First-principles data

When a cubic MgO (210) slab model (rock salt, Fm-3m, 5 cation layers, no substrate) (clean surface) is calculated with r2SCAN+rVV10 (remark: not checked against measurements), the layer-averaged cation Bader charge (cation layer 1 from the surface, mean of top and bottom) is 1.66 e, the layer-averaged cation Bader charge (cation layer 2 from the surface, mean of top and bottom) is 1.66 e and the layer-averaged cation Bader charge (cation layer 3 from the surface, mean of top and bottom) is 1.67 e.
We ran r2SCAN+rVV10 on a freestanding (001)-oriented film of θ-phase Al₂O₃ (C2/m, 3 cation layers thick) (indexing cell: 11.8 × 2.9 × 5.6 Å, adsorbates: none) (remark: not checked against measurements) and found that its ⟨q_Bader⟩ of cations in cation layer 1 (numbered from the higher-E_vac side) is 2.48 e, its ⟨q_Bader⟩ of cations in cation layer 2 (numbered from the higher-E_vac side) is 2.50 e and its ⟨q_Bader⟩ of cations in cation layer 3 (numbered from the higher-E_vac side) is 2.49 e.
We ran r2SCAN+rVV10 on a substrate-free HfO₂ film 6 cation layers thick, cut parallel to the (001) plane of the monoclinic P21/c crystal (adsorbate-free (1 × 2) surface unit cell) (remark: not checked against measurements) and found that its layer-averaged cation Bader charge (cation layer 1 from the surface, mean of top and bottom) is 2.58 e, its layer-averaged cation Bader charge (cation layer 2 from the surface, mean of top and bottom) is 2.65 e and its layer-averaged cation Bader charge (cation layer 3 from the surface, mean of top and bottom) is 2.65 e.
We ran r2SCAN+rVV10 on a free-standing ZrO₂ slab (parent phase: polar orthorhombic Pca21, orientation: (101), cation layers: 8) (polar axis c, with 1 × (O²⁻ added on the positive face and O²⁻ taken off on the negative face) per 37 Å² cell) (remark: not checked against measurements) and found that its layer-averaged cation Bader charge (cation layer 1, numbered from the positive face of the polarisation) is 2.58 e, its layer-averaged cation Bader charge (cation layer 2, numbered from the positive face of the polarisation) is 2.65 e, its layer-averaged cation Bader charge (cation layer 3, numbered from the positive face of the polarisation) is 2.68 e, its layer-averaged cation Bader charge (cation layer 4, numbered from the positive face of the polarisation) is 2.68 e, its layer-averaged cation Bader charge (cation layer 5, numbered from the positive face of the polarisation) is 2.67 e and its layer-averaged cation Bader charge (cation layer 6, numbered from the positive face of the polarisation) is 2.67 e.
When a free-standing Hf₀.₅Zr₀.₅O₂ slab (parent phase: polar orthorhombic Pca21, orientation: (010), cation layers: 5) (bare faces, alternately stacked Hf and Zr planes, polar direction parallel to c) is calculated with r2SCAN+rVV10 (remark: not checked against measurements), the ⟨q_Bader⟩ of cations in cation layer 1 (numbered from the higher-E_vac side) is 2.58 e, the ⟨q_Bader⟩ of cations in cation layer 2 (numbered from the higher-E_vac side) is 2.65 e, the ⟨q_Bader⟩ of cations in cation layer 3 (numbered from the higher-E_vac side) is 2.67 e, the ⟨q_Bader⟩ of cations in cation layer 4 (numbered from the higher-E_vac side) is 2.66 e and the ⟨q_Bader⟩ of cations in cation layer 5 (numbered from the higher-E_vac side) is 2.58 e.
When a freestanding (101)-oriented rutile SnO₂ (P42/mnm) film 6 cation layers thick (clean surface) is calculated with r2SCAN+rVV10 (remark: not checked against measurements), the layer-averaged cation Bader charge (cation layer 1 from the surface, mean of top and bottom) is 2.47 e, the layer-averaged cation Bader charge (cation layer 2 from the surface, mean of top and bottom) is 2.60 e and the layer-averaged cation Bader charge (cation layer 3 from the surface, mean of top and bottom) is 2.60 e.
We ran r2SCAN+rVV10 on a freestanding (0001)-oriented film of wurtzite AlN (P63mc, 2 cation layers thick) (2×2 cell, with 1 × (N³⁻ added on the positive face and N³⁻ taken off on the negative face) per 33 Å² cell, faces named by its polarization as cut) (remark: not checked against measurements; the film left that phase as it relaxed, and what it became depends on the search; the phase may yet survive in DFT) and found that its layer-averaged cation Bader charge (cation layer 1, numbered from the positive face of the polarisation) is 2.38 e and its layer-averaged cation Bader charge (cation layer 2, numbered from the positive face of the polarisation) is 2.28 e.
When a freestanding anatase-phase (I41/amd) TiO₂ nanosheet with (001) faces and 6 cation layers ((2×2) cell, 3 NH₃(ads)/57 Å² on each side) is calculated with r2SCAN+rVV10 (remark: not checked against measurements; sensitive to the arrangement of H), the ⟨q_Bader⟩ of cations in cation layer 1 (numbered from the higher-E_vac side) is 2.29 e, the ⟨q_Bader⟩ of cations in cation layer 2 (numbered from the higher-E_vac side) is 2.36 e, the ⟨q_Bader⟩ of cations in cation layer 3 (numbered from the higher-E_vac side) is 2.36 e, the ⟨q_Bader⟩ of cations in cation layer 4 (numbered from the higher-E_vac side) is 2.36 e, the ⟨q_Bader⟩ of cations in cation layer 5 (numbered from the higher-E_vac side) is 2.36 e and the ⟨q_Bader⟩ of cations in cation layer 6 (numbered from the higher-E_vac side) is 2.30 e.
When a β-Ga₂O₃(2̄01) slab in vacuum (6 cation layers, bulk space group C2/m) (indices based on a 12.2 × 3.0 × 5.8 Å unit cell, 2×1 supercell, coverage of 2 HCl per 45 Å² on each side) is calculated with r2SCAN+rVV10 (remark: not checked against measurements), the layer-averaged cation Bader charge (cation layer 1 from the surface, mean of top and bottom) is 1.91 e, the layer-averaged cation Bader charge (cation layer 2 from the surface, mean of top and bottom) is 1.96 e and the layer-averaged cation Bader charge (cation layer 3 from the surface, mean of top and bottom) is 1.95 e.